DFT results

## BiMnGaO5 in Pbam, (001) surface, ending in half a plane of Bi2O2 over MnO2
r²SCAN+U results
moment within spheres of topmost atoms (Mn): 2.46 μB

## 2H-SnS₂ in P3̄m1, Sb substitutional on Sn (Sb_Sn), in the growth that favours it most
r²SCAN+rVV10 with HSE06 band edges results
formation energy with Fermi level in mid gap: 0.11 eV

## rutile GeO2 in P42/mnm, Al on Ge's site next to Ga on Ge's site
hybrid DFT (HSE06) results
transition level above valence band (0/-1): 0.24 eV
transition level below conduction band (0/-1): 3.50 eV
transition level above valence band (-1/-2): 0.84 eV
transition level below conduction band (-1/-2): 2.89 eV

## ZnGaON in Pmc21, (010) surface, ending in O over Ga
DFT (r2SCAN) results
calculated gap at face: 1.51 eV

## B2 WMo in Pm-3m, (110) surface, ending in WMo over WMo
DFT (r2SCAN) results
tensile surface stress averaged over directions: 3.8 N/m

## YAgTe₂ in P4̄2₁m, Sr substitutional on Ag (Sr_Ag), in the growth that favours it most
r²SCAN+rVV10 with HSE06 band edges results
formation energy with Fermi level at valence band top (charge +1): 1.06 eV
formation energy with Fermi level at valence band top (charge 0): 2.48 eV
formation energy with Fermi level at valence band top (charge -1): 4.34 eV

## tungstenite (WS₂) in P6₃/mmc, O substitutional on S adjacent to a vacancy on the W sublattice (O_S–V_W)
hybrid DFT (HSE06) results
remark: O_S–v_W(-3) may not be converged; v_W(-3) may not be converged
binding energy (positive if they attract) (O_S(0) + v_W(-3) → O_S–v_W(-3)): 0.54 eV

## Tl₂Te₃ in C2/c, (001) surface plane, top layer Te, then Tl, from the bulk band edges
hybrid DFT (HSE06) results
ionization potential: 4.6 eV

## ScWN3 in R3c, interstitial H
DD-RSH-CAM results
transition level above valence band (+1/0): 2.39 eV
transition level below conduction band (+1/0): 0.00 eV

## ordered TiGe₀.₁₂₅Si₀.₈₇₅ in P1̄, (011̄) surface plane, top layer Ti, then Si and, on the other side, top layer TiSi, then TiGe
DFT (r2SCAN) results
mean surface energy: 2.09 J/m²
mean tensile surface stress averaged over directions: 1.2 N/m

## Zn2P2S6 in P-1
hybrid DFT (HSE06) results
calculated layer band gap: 4.16 eV

## 1T-VSe2 in P-3m1, (0001) surface, ending in Se over V
r²SCAN+rVV10 results
surface energy: 0.2 J/m²